Simulation summary

r2SCAN+rVV10 run on HgPSb (C2), (13-1) surface (remark: perhaps lowered by a distortion) finished: surface energy = 0.48 J m-2
DFT (r2SCAN) run on TiWP2 (P-3m1), (10-12) surface finished: surface energy = 1.75 J m-2
DFT (r2SCAN) run on GeMoO4 (I41md), (100) surface finished: surface energy = 1.07 J m-2
DFT (r2SCAN) run on B5H9 (I4mm), (100) surface finished: surface energy = 0.02 J m-2
DFT (r2SCAN) run on AuLa (Pnma), (102) surface finished: surface energy = 0.91 J m-2
r2SCAN+rVV10 run on orthorhombic GeSe, (001) surface finished: surface energy = 0.35 J m-2
DFT (r2SCAN) run on GePd3 (I4/mcm), (301) surface finished: surface energy = 1.46 J m-2
DFT (r2SCAN) run on B2LuO6Sc (R-3), (10-14) surface finished: surface energy = 0.98 J m-2
DFT (r2SCAN) run on F6InNaTl2 (Fm-3m), (331) surface finished: surface energy = 0.40 J m-2
r2SCAN+rVV10 run on F5P (P63/mmc), (10-10) surface finished: surface energy = 0.11 J m-2
DFT (PBEsol) run on AsGeNi2Sr (I4mm), (105) surface, non-spin-polarized finished: surface energy = 0.98 J m-2
r2SCAN+rVV10 run on ordered Sn0.5Ge0.5Se (Pmc21), (110) surface finished: surface energy = 0.37 J m-2
DFT (r2SCAN) run on Ti4As3 (I-43d), (611) surface finished: surface energy = 1.35 J m-2
r2SCAN+U run on CrF6In3 (R-3), (3-2-12) surface finished: surface energy = 0.20 J m-2
DFT (r2SCAN) run on AlCa3Sb3 (Pnma), (102) surface finished: surface energy = 0.61 J m-2
DFT (r2SCAN) run on GeOsTi (Ima2), (231) surface finished: surface energy = 1.92 J m-2
DFT (r2SCAN) run on ZnZr2 (I4/mmm), (213) surface finished: surface energy = 1.77 J m-2
DFT (r2SCAN) run on Pt2Si2Sm (P4/nmm), (201) surface finished: surface energy = 1.45 J m-2
DFT (r2SCAN) run on TiFePt2 (I4/mmm), (112) surface finished: surface energy = 2.03 J m-2
DFT (r2SCAN) run on Sb3Te6Y (P21/m), (100) surface finished: surface energy = 0.15 J m-2
r2SCAN+rVV10 run on I6Na2RbY (R3), (01-12) surface (remark: perhaps lowered by a distortion) finished: surface energy = 0.22 J m-2
r2SCAN+rVV10 run on HfTi2N4 (Cmcm), (001) surface finished: surface energy = 1.98 J m-2
DFT (r2SCAN) run on Ca7Ge3N2 (I4/mmm), (210) surface finished: surface energy = 0.61 J m-2
DFT (r2SCAN) run on AsHgLiO4 (I-4), (101) surface (remark: may be polar) finished: surface energy = 0.47 J m-2